{"compound": "a-In–Ga–Zn–O with cation ratio In:Ga:Zn = 10:1:1", "system": "In atom (bonded to 6 O; 3.64 Å from the defect) at interstitial H (charge +1; as a hydroxyl; nearest metals Zn at 2.5 Å, In at 2.8 Å, In at 2.9 Å, In at 2.9 Å and In at 3.0 Å)", "method": "HSE06 on r²SCAN geometries", "remark": "such values missed their lab check, which had only other elements; a learned potential made the glass", "quadrupole coupling constant C_Q of ¹¹⁵In [MHz]": -119}